Computed values

The (01-18) surface of CaSn3Te4 (R-3m) was studied in r2SCAN+rVV10, where its VBM depth below vacuum equals 4.29 eV.